Calculated properties

Rb4Mg3VF12 (space group Im-3m, #229) by r2SCAN+SOC -> spin magnetisation 0.13 T